Formula & Space group & Method & Remark & V/N [Å3/atom] \\
\hline
monoclinic CuSnSbSe$_3$ & P2$_1$/m, No. 11 & SevenNet-0 (machine-learned potential) & doubtful: it relaxed to a cell whose proportions differ from the given one's by over 8% & 26.0 \\